First-principles data

Q: What does derived from HSE06, and from the study of doping limits (r2SCAN+rVV10, against HSE06's band edges) give for Ba<sub>2</sub>Sr<sub>2</sub>As<sub>2</sub>O in I4/mmm, #139?
A: The separation of the n-type and p-type Fermi-level pinning energies is 2.79 eV.

Task: estimate the DFT-r2SCAN result for Ag2MnF6 in P-3m1.
Answer: magnetization M 0.00 μB/atom

Task: estimate the r2SCAN+U result for CaFe<sub>2</sub>Si<sub>4</sub>O<sub>12</sub> in C2, #5.
Answer: magnetization M 0.00 μB/atom

Task: estimate the r2SCAN, against HSE06's band edges result for interstitial Cd in La3ScO6 in R-3.
Answer: donor transition level below the conduction band minimum 1.72 eV, acceptor ionization energy ΔE<sub>A</sub> from the valence band edge 4.22 eV and depth of the defect's deepest level from the nearer band edge 1.72 eV

Task: estimate the DFT-r2SCAN result for LiBeP in P4/nmm, #129.
Answer: shear modulus μ 46 GPa and E 112 GPa

Q: What does DFT-r2SCAN give for NaLuO2 in R-3m?
A: The average volume per atom is 13.1 Å^3/atom.

Q: What does a hydrogen-like model (on r2SCAN+rVV10's band mass) give for interstitial P in Bi4SiSe7 in P-3m1 (remark: a hydrogen-like estimate)?
A: The donor transition level below the conduction band minimum is 0.00 eV.

Task: estimate the DFT-r2SCAN result for Sc<sub>2</sub>HfO<sub>5</sub> in Cmc2<sub>1</sub>, #36.
Answer: E<sub>form</sub> -3.84 eV/atom

Task: estimate the r2SCAN+rVV10 result for the (10-10) surface of Sc5Ge3 in P63/mcm.
Answer: surface formation energy 1.76 J/m2

Task: estimate the r2SCAN+rVV10 result for ordered ZnTe<sub>0.5</sub>S<sub>0.5</sub> in I-42d, #122.
Answer: crystallographic density D<sub>x</sub> 5.16 g/cm^3 and energy of cohesion 2.95 eV/atom

Task: estimate the r2SCAN, averaged at 300 K, over all directions result for calcium metagermanate wollastonite in P-1, #2.
Answer: avg. m<sub>h</sub>* 12.53 m₀

Q: What does DFT-r2SCAN give for a Sr<sub>3</sub>Nb<sub>2</sub>O<sub>7</sub>(100) slab in Cmcm, #63?
A: The surface formation energy is 0.83 J/m2.